{"formula": "hydroxylated α-cristobalite SiO2(101) with 4.9 single silanols per nm²", "case": "reaction O-Hf(NEtMe)3* + N2H4 → O-Hf(NEtMe)2(NHNH2)* + HNEtMe (co-reactant's ligand exchange; following O-H* + Hf(NEtMe)4 → O-Hf(NEtMe)3* + HNEtMe; the grafted Hf is bonded to one O and one OH of the surface), 1.63 nm² surface cell", "xc": "ωB97M-V//r2SCAN+rVV10", "remark": "not checked against measurements", "ΔE_ads before reaction (negative if bound) [eV]": -1.00, "reaction energy ΔE, separated reactants → separated products, at the most favorable site found [eV]": -0.24}